{"formula": "clean W(110)", "case": "surface W atom (bonded to H and 10 W, and to C and Hf of the adsorbate; 0.1 Å above the adsorbate-free surface's top heavy atom; one of 3 alike) beside reacted HfCp2Me2 (split into C10H10Hf (on W) and 2 × CH3 (on W)), surface coverage 0.88 nm⁻²", "xc": "RPBE ΔSCF on r2SCAN+rVV10 geometries", "remark": "its lab check passed, but had no case like this; other products may be lower", "W 4f7/2 BE (vs. E_F, one-point calibration to experiment) [eV]": 31.20, "E_B(W 4f7/2) − E_B(substrate W 4f7/2) [eV]": -0.19}